Task: estimate the HSE result for the Sb–vacancy pair in Ge (at the measured lattice, charge -1, spin 1, about C3v symmetry, nucleus: Sb with 3 Ge at 2.66 Å, part of the defect, 3.36 Å from the atom with the most spin) (remark: the ground state is unsure; probably depends on the cell's size; the isotropic part lacks core polarization).
Answer: A_iso(¹²¹Sb) -31.0 MHz and anisotropic HFCC A_dip(¹²¹Sb) (with A∥ = A_iso + 2A_dip) 1.80 MHz